First-principles data

Crystal	Symmetry	System	Theory	Remark	CBM depth below vacuum [eV]	experimental value
cristobalite SiO2	P4_12_12, No. 92	(001) surface plane, 6.9 Å film	GGA-PBE	-	4.2	SiO2 (amorphous): electron affinity 0.9 eV (298 K)
PtS2	P-3m1	sheet, 4 layers	PBE+D3(BJ)	-	4.9	-
ordered WSe1.75S0.25	-	sheet	HSE	doubtful	3.3	-
InGaSb2	P3m1	(11-20) surface, 6.7 Å film	WC	-	4.3	-